First-principles data

Formula & Case & Theory & Remark & lg(k$_{des}$/s⁻¹), molecular desorption, T = 150 °C \\
\hline
OH-terminated amorphous Al$_{2}$O$_{3}$ (7.2 OH nm⁻²) & tricarbonyl(cycloheptatriene)molybdenum adsorbed on a full inhibitor layer of ethanol (bound by EtOH + OH* → C2H5O* + H2O; 5.4 per nm²), slab cell with a surface area of 1.11 nm² & transition-state theory on rev-vdW-DF2//r2SCAN+rVV10 & not checked against measurements; one patch of a glass that a learned potential made; the slab has a lower form; with estimated vibrations & 12.6 \\